First-principles data

La5Sn3 in P63/mcm by r2SCAN -> formation energy -0.83 eV per atom
Ba6Hf4Nb4O19 in I4/mmm by r2SCAN -> formation energy -3.29 eV per atom
CsRh3O6 in C2/m by r2SCAN -> formation energy -1.10 eV per atom
BaSrAu4O8 in I-4 by r2SCAN -> formation energy -1.22 eV per atom
CsTl3F4 in Pm by r2SCAN+rVV10 -> formation energy -2.11 eV per atom
Na4Nb2SbAsO12 in C2 by r2SCAN -> formation energy -2.14 eV per atom
BiTi3O6 in P-1 by r2SCAN -> formation energy -2.91 eV per atom
Ni2GeSi3 in R3m by r2SCAN -> formation energy -0.27 eV per atom
Mg3N6Te2 in R-3 by r2SCAN+rVV10 -> formation energy -0.05 eV per atom
ScNbCN in R3m by r2SCAN -> formation energy -1.27 eV per atom
Li2Ni2Ga3 in C2/m by r2SCAN -> formation energy -0.29 eV per atom
Tl4Zr3O12 in P-1 by r2SCAN -> formation energy -2.12 eV per atom
MoSiO5 in P2/c by r2SCAN+U+rVV10 -> formation energy -2.34 eV per atom
Ti3Au2B4 in P-3m1 by r2SCAN -> formation energy -0.83 eV per atom
ScZr2V3N3 in P4/mmm by r2SCAN -> formation energy -1.39 eV per atom
AuWSbO6 in C2/c by r2SCAN+U -> formation energy -1.51 eV per atom
Cs2ZnTiS4 in Fddd by r2SCAN -> formation energy -1.49 eV per atom
Ba3As2Se6 in R3c by r2SCAN+rVV10 -> formation energy -1.41 eV per atom
SrTeO4 in Pbcn by r2SCAN+rVV10 -> formation energy -2.04 eV per atom
NaAlTeS in C2/c by r2SCAN+rVV10 -> formation energy -1.07 eV per atom
Zr2Si2SeS in P4mm by r2SCAN -> formation energy -1.27 eV per atom
Cs2Zn2HfSeS4 in C2/c by r2SCAN -> formation energy -1.38 eV per atom
CuTcO4 in Fd-3m by r2SCAN+U+rVV10 -> formation energy -1.28 eV per atom
Ba2BiScO6 in Fm-3m by r2SCAN+rVV10 -> formation energy -2.76 eV per atom